Computed values

CdHg2ZnTeS3 [Amm2]
functional: GAM
remark: without LO-TO splitting
highest-frequency Γ mode without LO–TO splitting: 257 cm^-1

Hg3Zn4Te7 [I-4m2]
functional: PET-OMAD-S (machine-learned potential)
remark: without LO-TO splitting
highest-frequency Γ mode without LO–TO splitting: 188 cm^-1

CuCo3Pt2 [P2/m]
functional: BLYP+SOC
magnetic moment: 0.9 μ_B/atom

Sr2AsCl [R-3m]
functional: vdW-DF2
c13: 17.47 GPa
c33: 38.29 GPa
c44: 16.29 GPa
Poisson's ratio (Voigt–Reuss–Hill average): 0.249
longitudinal wave velocity of the polycrystalline aggregate: 3.800 km s⁻¹
transverse wave speed c_T in a polycrystalline solid: 2.195 km s⁻¹

LiCNS [R3m]
functional: r2SCAN
lowest optical-branch frequency at the BZ center (negative for an imaginary mode): 96.76 cm^-1
mean high-frequency relative permittivity: 2.470
directionally averaged long-wavelength refractive index: 1.572
birefringence Δn (n_e − n_o): 0.321

BaMgTl2Cl6 [R-3]
functional: PBEsol
E_f: -1.7 eV/atom

BaSrGa2Sn2 [P4mm]
functional: SevenNet-0 (machine-learned potential)
remark: without LO-TO splitting
highest-frequency Γ mode without LO–TO splitting: 129 cm^-1

delta-Pd2Al3 [P-3m1]
functional: MVS
density of electronic states g(E) within roughly 0.2 eV on either side of the Fermi level: 0.219 states/eV per atom

Na2In2SeTe3 [C2]
functional: LDA
E_f: -0.6 eV/atom

BaCu2HfS4 [I222]
functional: PBEsol
remark: without LO-TO splitting
highest-frequency Γ mode without LO–TO splitting: 367 cm^-1

Cd7HgS8 [P3m1]
functional: PBEsol
calculated minimum direct band gap: 0.660 eV

Sn3TeSe8 [R-3m], +2.25% shear strain between [11-20] and [0001]
functional: r²SCAN+D3(BJ)
lowest optical-branch frequency at the BZ center (negative for an imaginary mode): 55.70 cm^-1

wurtzite MgTe [P63mc]
functional: HSE12s
lowest optical-branch frequency at the BZ center (negative for an imaginary mode): 42.03 cm^-1

omega-Ti
functional: AM05
average band velocity magnitude at E_F: 2.238 10⁵ m/s

Pb2CdSnSe4 [R3m], -1.6% uniaxial strain along [0001]
functional: SCAN+rVV10
average volume per atom: 27 A^3/atom

Ca2PtSe [P4/mmm]
functional: GLLB-SC
conduction-band effective mass: 0.22 m_0